Calculated properties

Calculations on monoclinic HgCdMgS$_{3}$ (Cm) with r²SCAN yield a mean distance d$_{avg}$ of the 4 nearest atoms from the S site of 2.521 Å.